First-principles data

When NaAuSe [P4/nmm] is calculated with PBEsol, the volume is 20.9 Å³ per atom.

When MoGeSi [I4mm] is calculated with LAK (remark: doubtful: it includes the strain energy of another functional's geometry), the formation energy is -0.18 eV per atom.

When In₄Ga₂AsSb₅ [#156] is calculated with PBEsol, the volume is 31.5 Å³ per atom.

We ran r2SCAN on Nb₃W₃C₂N₄ [#8] ((001) plane strained biaxially by +1.5%) and found that its lattice constant a is 12.47 Å, its lattice constant b is 2.981 Å, its lattice constant c is 7.510 Å, its density is 11.80 g/cm³, its mean distance to the nearest neighbour is 2.175 Å and its shortest distance from N to its first shell of neighbours is 2.170 Å.